Simulation summary

- Nb14 Rh1 W1 (Cmmm): r²SCAN real part of the dielectric function at 633 nm -7.6, ε2 at 633 nm 25
- Al1 Ta2 Zr1 (P4mm): r²SCAN real part of the dielectric function at 633 nm 4.9, ε2 at 633 nm 26
- Y2NiZn16 (R3m): r²SCAN real part of the dielectric function at 633 nm -3.4, ε2 at 633 nm 21
- Ge1 La12 Si6 (Im-3): r²SCAN real part of the dielectric function at 633 nm -1.3, ε2 at 633 nm 22
- In1 Mg3 Se4 (P-43m): r²SCAN+rVV10 real part of the dielectric function at 633 nm 4.2, ε2 at 633 nm 1.1
- scandium monoselenide (Cmcm): r²SCAN+rVV10 real part of the dielectric function at 633 nm -1.7, ε2 at 633 nm 4.4
- La1 Se3 Sr2 (C2/m): r²SCAN+rVV10 real part of the dielectric function at 633 nm 2.3, ε2 at 633 nm 1.3
- C1 Dy5 Si3 (P63/mcm): r²SCAN real part of the dielectric function at 633 nm 7.0, ε2 at 633 nm 14
- Mg4Pt3 (R-3m): r²SCAN real part of the dielectric function at 633 nm -11, ε2 at 633 nm 18
- Bi1 C2 In1 Zr4 (P-6m2): r²SCAN real part of the dielectric function at 633 nm 1.2, ε2 at 633 nm 17
- ZrTiGe (P-62m): r²SCAN real part of the dielectric function at 633 nm -4.0, ε2 at 633 nm 18
- Ga1 Mg1 Rh2 (Fm-3m): r²SCAN real part of the dielectric function at 633 nm -1.4, ε2 at 633 nm 16
- Ac2 Mg1 Yb1 (Fm-3m): r²SCAN real part of the dielectric function at 633 nm 2.4, ε2 at 633 nm 21
- LaNiGa (Pnma): r²SCAN real part of the dielectric function at 633 nm 3.8, ε2 at 633 nm 22
- Al1 Co1 Ir1 V1 (F-43m): r²SCAN real part of the dielectric function at 633 nm 27, ε2 at 633 nm 13
- Cu3 Si1 Y3 (C2/m): r²SCAN real part of the dielectric function at 633 nm -4.5, ε2 at 633 nm 14